[DFT (PBE)] WSSe, 2D form, +1.5% in-plane biaxial strain (remark: doubtful): VBM depth below vacuum = 5.74 eV